Simulation summary

- Al2O3 on InGaZnO4 (both amorphous), In atom (bonded to 4 O at 2.06 to 2.12 Å; 2.5 Å from the defect's centre; 0.4 Å into the amorphous Al2O3 from the interface) at an O vacancy (charge +2; 2.0 Å into the amorphous Al2O3 from the interface) in a stack: PBEsol ΔSCF on HSE06 geometries (remark: atoms' shifts narrowly missed their lab check; one small model of the interface; includes a wider rearrangement of the stack; the band offset between the layers probably has the wrong sign) final-state (screening) part of the In 3d shift (relative to the mean line inside the amorphous InGaZnO4 without the defect) 0.16 eV